formula; space group; system; method; remark; cleavage energy [J/m2]
TiSnSe4; P2/m, no. 10; two-dimensional structure, 4 monolayers; LDA; doubtful: it includes the strain energy of another functional's geometry; 0.3